According to HSE06+BSE, CaCs₂Cl₂I₂ [I4/mmm, No. 139] (uniaxial strain ∥ [100]: -1.5%) has an index of refraction at 589 nm (excitons included) of 1.929.
At the G0W0+BSE level, NaHS [I4/m, No. 87] ((001) plane strained biaxially by +2.4%, remaining dimensions unchanged) shows an index of refraction at 589 nm (excitons included) of 1.934.